compound & symmetry & theory & cell length a [Å] & density [g/cm3] & mean distance to the closest neighbouring atom [Å] & minimum first-shell distance around Ti [Å] & longest Ti–neighbour distance in the first coordination sphere [Å] & lab value \\
\hline
Ti$_3$Sn & Pm$\bar{3}$m, cubic & DFT-PBE & 4.164 & 6.034 & 2.944 & 2.944 & 2.944 & Ti3Sn (P63/mmc): density 6 g/cm³ \\